We ran harmonic transition-state theory on r2SCAN+rVV10//rev-vdW-DF2 on O₂* → 2 O* on acac-precovered Ru(0001) (1.9 acac/nm²) (1.59 nm² cell, acac: acetylacetonate) (remark: the same calculation in rev-vdW-DF2 missed its lab check on clean surfaces' barriers; any barrier to entering the layer is left out; no saddle, as the path falls straight to the products) and found that its log10(reaction probability per collision from the gas) at 300 °C, site blocking by the layer ignored is 0.0. When the decomposition of surface-bound CH₃CH(CH₃)OH to surface-bound CH₃CH(CH₂)OH and H on Rh(111) with 3.0 coadsorbed PF₃ per nm² (slab cell with a surface area of 1.01 nm²) is calculated with harmonic transition-state theory on optB88-vdW//rev-vdW-DF2 (remark: the same calculation in rev-vdW-DF2 missed its lab check on clean surfaces' barriers; any barrier to entering the layer is left out; may be too fast, as any rise to the separated fragments isn't counted), the log10(reaction probability per collision from the gas) at 300 °C, site blocking by the layer ignored is -2.1. When the reaction SiH4* → SiH3* + H* on Mo(110) precovered with 8.0 O per nm² (1.12 nm² cell) is calculated with harmonic transition-state theory on r2SCAN+rVV10//rev-vdW-DF2 (remark: the same calculation in rev-vdW-DF2 missed its lab check on clean surfaces' barriers; the layer rearranges into a higher form than its reference, and a lower one may exist), the log10(reaction probability per collision from the gas) at 300 °C, site blocking by the layer ignored is 0.0. We ran harmonic transition-state theory on r2SCAN+rVV10//rev-vdW-DF2 on the dissociation of adsorbed CH₃OH into adsorbed CH₂OH and H on F-precovered Ir(111) (13.6 F atoms per nm²) (slab cell with a surface area of 1.03 nm²) (remark: the same calculation in rev-vdW-DF2 missed its lab check on clean surfaces' barriers; any barrier to entering the layer is left out) and found that its log10(reaction probability per collision from the gas) at 300 °C, site blocking by the layer ignored is 0.0.